Calculated properties

At the r²SCAN level, orthorhombic Sr4Cu3Au [Pmm2] shows a volume-normalized absorption cross section of a small nanosphere in water (400–700 nm) of 36 μm²/μm³ and a volume-normalized absorption cross section of a small nanosphere in water (700–1350 nm) of 8.0 μm²/μm³.
At the r²SCAN level, ErPtZn [Pnma] shows a volume-normalized absorption cross section of a small nanosphere in water (400–700 nm) of 20 μm²/μm³ and a volume-normalized absorption cross section of a small nanosphere in water (700–1350 nm) of 4.7 μm²/μm³.